First-principles data

Task: estimate the HSE06 hybrid DFT result for a Hᵢ⁰ center in Bi₂RuSc₆ (space group P6̄2m) (27 atoms/cell).
Answer: density of states within about 0.4 eV of the Fermi level 0.599 states/eV per atom

Task: estimate the SOGGA result for a Geᵢ⁰ center in CGeSi₈ (space group Imm2) (50 atoms/cell).
Answer: density of states within about 0.4 eV of the Fermi level 0.065 states/eV per atom

Q: What does r2SCAN+SOC give for Ga₅InN₅Sb (space group P3m1)?
A: The density of states within about 0.4 eV of the Fermi level is 0.095 states/eV per atom.

Q: What does r2SCAN+rVV10 give for a Se_P center (site 3 of 4) in Hf₄Ni₃P₈ (space group P4̄m2) (dopant: Se, 12.5%)?
A: The density of states within about 0.4 eV of the Fermi level is 0.370 states/eV per atom.

Q: What does vdW-DF give for a Sn_Mg center in GaMgRh (space group P31m) (1-in-9 replacement)?
A: The density of states within about 0.4 eV of the Fermi level is 0.378 states/eV per atom.

Task: estimate the BEEF-vdW result for a Co_Fe center (8-fold site) in Fe₃Ni (space group P2/m) (dopant: Co, 4.17%).
Answer: density of states within about 0.4 eV of the Fermi level 0.908 states/eV per atom, spin polarisation near the Fermi level -53.58 %, net spin moment of the cell 66.88 μB and largest spin moment on one atom 2.622 μB

Task: estimate the GGA-PBEsol result for EuMg2Sb2 (space group P-3m1).
Answer: density of states within about 0.4 eV of the Fermi level 1.412 states/eV per atom, spin polarisation near the Fermi level 96.95 % and largest spin moment on one atom 6.881 μB

Q: What does vdW-DF-cx give for a Cd_Zn center in AuMgZn₂ (space group I4/mmm) (1-in-16 replacement) (remark: doubtful)?
A: The density of states within about 0.4 eV of the Fermi level is 0.240 states/eV per atom.

Q: What does OFR2 give for a Hf_Li center in Li (space group Immm) (1-in-48 replacement)?
A: The density of states within about 0.4 eV of the Fermi level is 0.515 states/eV per atom.

Q: What does r2SCAN meta-GGA give for AgNi₂Sn₄ (space group R3̄m)?
A: The density of states within about 0.4 eV of the Fermi level is 0.347 states/eV per atom.

Q: What does BEEF-vdW give for Al₁₂Sr (space group C2/m)?
A: The density of states within about 0.4 eV of the Fermi level is 0.422 states/eV per atom.

Task: estimate the HSE06 hybrid DFT result for I substituting for Te (site 1 of 2) in In4BiTe3 (space group I4/mmm) (1 in 12).
Answer: density of states within about 0.4 eV of the Fermi level 0.337 states/eV per atom

Q: What does mBEEF give for ordered Zr₀.₅Ti₀.₅Te₂ (space group P2/m)?
A: The density of states within about 0.4 eV of the Fermi level is 0.376 states/eV per atom.

Task: estimate the HSE06 hybrid DFT result for an As_Se center (site 3 of 3) in Nb₂S₅Se₃W₂ (space group P1) (1-in-6 replacement).
Answer: density of states within about 0.4 eV of the Fermi level 0.402 states/eV per atom

Q: What does WC give for As₂HfNi₄P₂TiZr (space group Pm) (remark: doubtful: the average over energy may be far from the value at the Fermi level itself, and can even change the other way)?
A: The density of states within about 0.4 eV of the Fermi level is 0.393 states/eV per atom.

Q: What does SOGGA give for a V_Pd⁰ center in CaPd₂Sn (space group P6₃/mmc) (32 atoms/cell)?
A: The density of states within about 0.4 eV of the Fermi level is 0.513 states/eV per atom.

Task: estimate the HISS result for Mg₅SrZn₂ (space group Immm).
Answer: density of states within about 0.4 eV of the Fermi level 0.406 states/eV per atom

Q: What does GGA-PBEsol give for a V_W⁰ center in Pd₂W (space group Immm) (27 atoms/cell)?
A: The density of states within about 0.4 eV of the Fermi level is 0.629 states/eV per atom.

Q: What does r2SCAN meta-GGA give for CrMo₄Nb (space group P2/m)?
A: The density of states within about 0.4 eV of the Fermi level is 0.573 states/eV per atom, the shear modulus (Hill average) is 109.6 GPa, the Young's modulus (Hill average) is 286.8 GPa, the Poisson's ratio (Hill average) is 0.308, the longitudinal speed of sound in a polycrystal is 6.431 km/s and the transverse speed of sound in a polycrystal is 3.387 km/s.

Q: What does GGA-PBEsol give for Ga substituting for In (7-fold site) in Pt3In4 (space group R-3m) (1 in 16)?
A: The density of states within about 0.4 eV of the Fermi level is 0.407 states/eV per atom.

Task: estimate the SCAN result for Nb2Ni3Si (space group R-3m).
Answer: density of states within about 0.4 eV of the Fermi level 1.167 states/eV per atom

Q: What does OFR2 give for Co₃NiSi₄Ti₄ (space group Pm)?
A: The density of states within about 0.4 eV of the Fermi level is 0.740 states/eV per atom.

Task: estimate the r2SCAN meta-GGA result for a V_Ir⁰ center in Al₂CuIr (space group Cmme) (32 atoms/cell).
Answer: density of states within about 0.4 eV of the Fermi level 0.186 states/eV per atom

Task: estimate the vdW-DF-C09 result for BaCaZn (space group P2₁/m).
Answer: density of states within about 0.4 eV of the Fermi level 0.927 states/eV per atom